According to r2SCAN, Ru-doped Cu Σ5 (310)[001] symmetric tilt grain boundary (fcc) (solute concentration at the boundary of 1 atom/0.81 nm²) (remark: only its sign was checked against measurements) has a change in ideal work of separation per segregant atom, Rice-Wang thermodynamic model, segregant at its most favourable site on either fracture surface (negative if embrittling) of 0.21 eV and a solute-induced change in work of separation, with the solute at its most stable site on either fracture surface of 0.04 J m-2.

At the r2SCAN+rVV10//rev-vdW-DF2 level, SiH2F2 adsorbed on Si-terminated PtSi(011) (axes b < a < c) (remark: the same calculation in rev-vdW-DF2 missed its lab check) shows an adsorption energy E_ads (negative = bound) of -0.28 eV and a formation energy relative to HF(g), SiH4(g) and H2(g) of -2.88 eV.

At the RPBE + a wind-force scattering model level, the jump of one host Si atom into a neighboring Si vacancy in Zr2Si in I4/mcm (2.65 Å jump with fractional vector 0, 0, -0.5) (remark: the same calculation in r2SCAN missed its lab check; the scattering model may not suit this case; its sign is often wrong in transition metals) shows an electromigration wind-force coefficient K, Z*_wind × ρ, with j parallel to the jump vector (negative = force in the direction of electron flow) of 344 micro-ohm cm.

According to ωB97X-D3(BJ), gaseous BBr3(thf) (name: tribromo(tetrahydrofuran)boron) has a distance from the B centre to the nearest ligand Br atom of 1.978 Å, a longest center-to-ligand B–Br distance of 2.002 Å, a boron–oxygen distance of 1.560 Å, a bond angle ∠(Br–B–Br) of 112 degrees, a smallest ∠(Br–B–O) of 106 degrees and a max. bond angle Br-B-O of 107 degrees.

At the LAK on r2SCAN+rVV10 geometries level, hexagonal 2H-MoS2 (P63/mmc) with Mo sites 2% occupied by V (3.7×10²⁰ dopants/cm³) (bulk layered structure, periodically repeated neutral impurities, r2SCAN+rVV10 lattice of the pure host, spin-orbit coupling not included) (remark: not checked against measurements) shows an energy of the conduction valley at K relative to the band edge (undoped host) of 0.038 eV and a change on doping in the energy of the conduction valley at K relative to the band edge of -0.011 eV.

At the HSE06 ΔSCF on r2SCAN+rVV10 geometries level, a Cl atom (in Cl3Ta; bonded to Ta; accepting an H bond from O; Cl-Ta 2.37 Å) of the adsorbed product of the step O-H* + O-TaCl4* → (O)2TaCl3* + HCl (earlier: TaCl5 binds at O-H and loses Cl as HCl) on amorphous SiO2 with 4.1 OH per nm² (coverage 0.69 per nm²) (remark: not checked against measurements; one small patch, and a learned potential made the glass; the surface is metastable, as it has a lower form; the product may have lower forms) shows a chemical shift ΔEb of the Cl 2p3/2 photoelectron line against its mean position for the different Ta-bonded Cl atoms in TaCl5 vapour of -1.08 eV.

At the LAK on r2SCAN geometries level, a Ga atom (bonded to 4 O; 2.91 Å from the defect) at an O vacancy (charge 0; the missing O was bonded to 1 In, 1 Ga and 1 Zn; nearest metals Zn at 1.5 Å, Ga at 1.7 Å, In at 2.1 Å, Ga at 2.9 Å and Zn at 3.5 Å) in amorphous In-Ga-Zn oxide (In:Ga:Zn = 2:1:1) (remark: such values missed their lab check; a learned potential made the glass) shows a ⁷¹Ga quadrupolar coupling constant C_Q of 23.8 MHz.

According to r2SCAN on r2SCAN+rVV10 geometries, the reaction Si-CH3 + H2O → Si-OH + CH4 of one molecule with one Si-CH3 bond in Si36N22C28H54 model of a-SiCN:H at 39 at% H (site selected as typical, Si–C distance 1.86 Å, first shell of 2 N and 2 C for the attacked Si, 3 H and 1 Si for the leaving C, Si–C–neighbor angles 110°, 110°, 113°) (remark: the same calculation in r2SCAN+rVV10 missed its lab check on reaction energies; the glass is a bond-switching model) has a ΔE_rxn (vs. free molecule + empty glass, by-product removed to the gas phase, negative = favourable) of -1.29 eV.

At the RPBE//rev-vdW-DF2 level, the reaction O2* → 2 O* on Ni/Si-terminated NiSi(010) (axes b < a < c) (remark: not checked against measurements) shows a ΔrE for separately adsorbed species of -3.93 eV.

According to RPBE on r2SCAN geometries, Nb substituting for Ti at the I2 intrinsic stacking fault on (0001) in Ti in P63/mmc, No. 194 (remark: not checked against measurements) has a segregation energy at the site closest to the fault plane (negative = bound) of -0.179 eV.

According to r2SCAN+rVV10, a surface Ga atom (bonded to 3 O, and to Cl of the adsorbate; 1.1 Å below the adsorbate-free surface's top heavy atom) beside reacted Si2Cl6 (split into Cl5Si2 (on O and Zn) and Cl (on Ga)) on clean surface of InGaZnO4 in the amorphous phase (surface coverage 0.86 nm⁻²) (remark: one small patch, and a learned potential made the glass; other products may be lower) has a smallest bonded Ga–O distance of 1.81 Å, a max. Ga-O bond distance of 1.89 Å and a Ga–Cl bond length to the adsorbate of 2.14 Å.

According to rev-vdW-DF2 with HSE06 band edges, Cl on O's site in cubic SrTiO3 in Pm-3m (with the pure elements as reservoirs) (remark: not converged with the cell's size; not checked against measurements) has a defect formation energy with EF halfway between the VBM and CBM of 2.19 eV and a stable charge state q at midgap EF of 1 e.

At the PBE0-D3(BJ)/SMD//B3LYP-D4 level, the reaction [Al(OH)3–NH2]⁻(aq) + HCl(aq) (Al–N cleavage, cluster model of AlN in alkali) (microsolvated by 3 additional H2O, c(preassociated etchant) = 1 mol/L, entering ligand first adds to the metal center) (remark: this method missed its lab check; the change with temperature is unreliable; the metal has fewer neighbors than in many solids, so may react far more easily than its film; the metal may hold too few waters; ωB97M-V's barriers on metals are below measured ones) shows a per-bond log10 TST rate (rate in s⁻¹) for 1 M preassociated etchant at T = 80 °C of 6.2.

At the B3LYP-D4/C-PCM with no outer waters level, aqueous-phase [Ce(C6H4O2)(H2O)7]+ (tricapped trigonal prismatic, doublet, ligand bound by 2 phenolic O; ligand, in any protonation state: catecholate) shows a length of the O–H bond to the most positive H atom of 0.970 Å, a zero-point vibrational energy of 659.4 kJ mol⁻¹ and a number of atoms coordinated to Ce of 9.

At the scalar-relativistic r2SCAN level, an isolated neutral As–Pt atom pair (Φ = V/VC, with VC the bare-nucleus Coulomb repulsion, lowest electronic state found) (remark: not checked against measurements; lacks spin-orbit coupling, which matters here) shows a screening function at an interatomic distance of 1.1 Å of 0.00373, a screening function at an interatomic distance of 1.2 Å of 0.00249, a screening function at an interatomic distance of 1.3 Å of 0.00162, a screening function at an interatomic distance of 1.4 Å of 0.00102, a screening function at an interatomic distance of 1.5 Å of 0.000591 and a screening function at an interatomic distance of 1.6 Å of 0.000296.

At the r2SCAN ΔSCF on r2SCAN+rVV10 geometries level, a Si atom (in H4NSi3; bonded to H and N, and to 2 Ir of the surface) of reacted trisilylamine (split into H4NSi3 (on Ir and O) and 5 × H (on Ir)) on Ir(111), with a quarter layer of O in fcc hollows (2×2) (coverage 0.98 per nm²) (remark: not checked against measurements; other products may be lower) shows a Si 2p3/2 binding energy shift relative to Si bonded to 3 H and N in gas-phase SiH3(NSi2H6), with the work function of the adsorbate-free surface added of -0.91 eV, an initial-state part of the Si 2p3/2 shift (relative to Si bonded to 3 H and N in gaseous SiH3(NSi2H6), after adding the adsorbate-free surface's work function) of 2.16 eV and a final-state (screening) part of the Si 2p3/2 shift (relative to Si bonded to 3 H and N in gaseous SiH3(NSi2H6), after adding the adsorbate-free surface's work function) of -3.07 eV.

At the PBEsol (partly with r2SCAN force constants) + T-matrix and Boltzmann transport level, a Fe substitutional on B in cubic AsB in F-43m, No. 216 (defects of charge +1 at 1 × 10²⁰ cm⁻³, no scattering by free electrons or holes) (remark: the same calculation in r2SCAN missed its lab check on dopants that give free carriers; from a small supercell, whose images affect the defect strongly) shows a decrease in the lattice contribution to the thermal conductivity at room temperature of 87 % and an increase in thermal resistivity at room temperature of 5.4 m K/kW.

According to harmonic transition-state theory on rev-vdW-DF2, scission of OSiO* into SiO* and O* on the (100) face of the δ phase of Ni2Si terminated by Ni (axes b < a < c) (remark: this method missed its lab check on barriers) has a log10 kf(200 °C) in s⁻¹ of 6.2, a log10 kf(300 °C) in s⁻¹ of 7.4, a log10 kf(400 °C) in s⁻¹ of 8.2 and a log₁₀(k_−1/s⁻¹), reverse step, per site with θ = 1 for each reacting adsorbate, T = 300 °C of 10.3.

At the a collision-limit estimate on ωB97M-V//PBE0-D3(BJ) level, the gas-phase reaction Fe(CO)4(PH3) → Fe(CO)4 + PH3 (remark: not checked against measurements; unsure, as CCSD(T) disagrees; a ground state's spin is unsure) shows a maximum possible log10 k∞ at 200 °C, k∞ in s⁻¹ of 6.5, a maximum possible log10 k∞ at 300 °C, k∞ in s⁻¹ of 8.8 and a maximum possible log10 k∞ at 400 °C, k∞ in s⁻¹ of 10.3.

According to optB88-vdW//rev-vdW-DF2, the reaction N2* → 2 N* on Co/Si-terminated CoSi(100) precovered with 9.4 SiCl per nm² (A = 1.17 nm²) (remark: not checked against measurements) has a ΔrE for separately adsorbed species of 1.31 eV.

According to HISS, Rh on Zr's site in monoclinic ZrO2 in P21/c (net spin 1 μB at charge -4 and 0 μB at charge -5, in a metastable form at charge -5) (remark: one charge is never the lowest (negative U); it has rearranged away from the named sites; a lower electronic state was found; such values missed their lab check) has an energy released on relaxing charge state -4 from the equilibrium geometry of charge state -5 to its own of 1.43 eV and an energy released on relaxing charge state -5 from the equilibrium geometry of charge state -4 to its own of 1.96 eV.

According to PBEsol on HSE06 geometries, a regular Si-Si bond with added NH (charge 0; 1.4 Å into the Si from the interface; nearest its centre are N at 0.1 Å, H at 1.1 Å and Si at 1.7 Å) in a stack of model 2 of the SiO2/Si(001) interface (remark: atoms' shifts narrowly missed their lab check; one small model of the interface) has a defect-induced ΔEB(Si 2p) (initial state, one atom 3.1 Å from the defect center, higher of 2 distinct values there) of 0.11 eV, an initial-state contribution to the defect-induced Si 2p binding-energy shift of an atom 3.4 Å from the defect's center of -0.12 eV, an initial-state contribution to the defect-induced Si 2p binding-energy shift of an atom 3.6 Å from the defect's center of 0.06 eV, a defect-induced chemical shift of the silicon 2p binding energy (initial state, one atom, lower-valued of 2 environments at 3.7 Å from the defect centre) of -0.04 eV, a defect-induced ΔEB(Si 2p) (initial state, one atom 3.7 Å from the defect center, higher of 2 distinct values there) of 0.10 eV and an initial-state contribution to the defect-induced O 1s binding-energy shift of an atom 3.7 Å from the defect's center of 0.06 eV.

At the r2SCAN level, Ti on Si's site in GeSi3 in P-4m2 (an ordered alloy, on the 2g site with 2 Si + 2 Ge neighbours at a mean 2.38 Å) shows a minimum Ti–Ge interatomic distance in charge state 0 of 2.50 Å and a Ti dopant offset from the lattice site at q = 0 of 0.07 Å.

According to PBEsol, the 16-formula-unit anatase TiO2 cell containing 2 Er_Ti and 1 oxygen vacancy (V_O) (lowest-energy configuration found, zero stress, space group P1, axes of the ideal anatase cell with a ≤ b) (remark: the same calculation in PBEsol on the r2SCAN+rVV10 structure missed its lab check; the anatase cell is probably only metastable) has an optical dielectric constant ε_opt (E ∥ a) of 6.15, an ε∞ (E ∥ b) of 5.87 and a high-frequency dielectric constant along c of 5.61.